Simulation summary

Task: estimate the r2SCAN+rVV10//rev-vdW-DF2 result for the loss of one H atom from adsorbed CH2C(O)CHC(C)O to the Mo(321) surface, leaving CH2C(O)CC(C)O* and H* (remark: the same calculation in rev-vdW-DF2 missed its lab check).
Answer: activation energy (E_a) relative to the adsorbed reactant state 1.12 eV